With GGA-PBEsol, we obtain for the (110) surface of YInN2 (space group P4/mmm) (9.5 Å film) a surface energy of 0.9 J/m2.
With DFT-LDA, we obtain for the (11-20) surface of CoPtSi4 (space group R-3m) (3.9 Å film) a density of states within about 0.2 eV of the Fermi level of 0.445 states/eV per atom.